PBEsol gives Bi3O2Sr7 (space group I4/mmm) a DOS within ~0.4 eV of E_F of 0.442 states/eV per atom.
r2SCAN gives In6N2P3Sb (space group Pm) a DOS within ~0.4 eV of E_F of 0.085 states/eV per atom.
EV93 gives a Ta substitutional on vanadium in AuFe4V (space group F-43m) (1 of 4 replaced) (remark: doubtful) a DOS within ~0.4 eV of E_F of 0.692 states/eV per atom, a spin polarisation of the electronic states near the Fermi level of -16.36 %, a net spin magnetization integrated over the cell of 25.55 μB and a largest on-site spin moment of 2.019 μB.
AM05 gives AgInSn2 (space group P4/mmm) a DOS within ~0.4 eV of E_F of 0.399 states/eV per atom.
r²SCAN+SOC gives MgRh8Y3 (space group Cm) a DOS within ~0.4 eV of E_F of 0.748 states/eV per atom.
PBEsol predicts that a neutral In-on-Cu antisite in IrCuIn4 (space group P4/mmm) (24-atom cell) has a DOS within ~0.4 eV of E_F of 0.417 states/eV per atom.
r2SCAN predicts that a neutral missing F atom (site 2 of 2) in AuBa2F2Te2 (space group P-4m2) (28-atom supercell) has a DOS within ~0.4 eV of E_F of 0.411 states/eV per atom.
PBEsol gives IrYZn (space group P31m) a DOS within ~0.4 eV of E_F of 0.475 states/eV per atom.
r²SCAN+SOC predicts that a neutral missing Al atom (site 1 of 2) in Ag2Al (space group Cm) (36-atom supercell) has a DOS within ~0.4 eV of E_F of 0.274 states/eV per atom.
r²SCAN-L predicts that a neutral Cu-on-Al antisite (site 5 of 6) in Pt3CuAl6 (space group P3m1) (40-atom cell) has a DOS within ~0.4 eV of E_F of 0.206 states/eV per atom.
LDA gives an As substitutional on Si (10-fold site) in AuCo2Si4 (space group R-3m) (1 of 16 replaced) a DOS within ~0.4 eV of E_F of 0.380 states/eV per atom.
r2SCAN predicts that a neutral missing W atom (next to 3 Ti and 11 W) in TiW6 (space group R-3m) (28-atom supercell) has a DOS within ~0.4 eV of E_F of 0.605 states/eV per atom.